DFT results

OFR2 run on RhNiP (space group No. 216) finished: volume = 12.8 Å³/atom
DFT (PBEsol) run on Ni3TeO6-type ScSbMn2O6 (remark: not the ground state; without LO-TO splitting) finished: highest zone-center phonon = 676 cm-1
DFT (PBEsol) run on ThSi2-type YSi2, (110) in-plane biaxial strain of +3% finished: density of states within about 0.2 eV of the Fermi level = 0.388 states/eV per atom, energy relative to the unstrained cell = 18.58 meV/atom, mean in-plane stress, positive in tension = 5.077 GPa
PET-OMAD-S (machine-learned potential) run on HfPd2Si2 (space group No. 139) (remark: doubtful: the cell is unstable against strain in DFT) finished: elastic constant C44 = 72.94 GPa, Poisson's ratio (Hill average) = 0.351, longitudinal speed of sound in a polycrystal = 5.105 km/s, transverse speed of sound in a polycrystal = 2.449 km/s, elastic Debye temperature = 330.0 K
r2SCAN meta-GGA run on CN (space group No. 58), -1% uniaxial deformation along [010] finished: energy relative to the unstrained cell = 0.945 meV/atom, uniaxial stress, positive in tension = -4.961 GPa
DFT (PBEsol) run on Mg2CdZn2Se5 (space group No. 119) finished: bulk modulus = 55 GPa
MACE-MPA-0 (machine-learned potential) run on SrCuSn3 (space group No. 107) finished: elastic constant C44 = 11.28 GPa, Poisson's ratio (Hill average) = 0.394, longitudinal speed of sound in a polycrystal = 3.164 km/s, transverse speed of sound in a polycrystal = 1.323 km/s, elastic Debye temperature = 149.2 K
r2SCAN meta-GGA run on SrSb (space group No. 71) finished: volume = 39.9 Å³/atom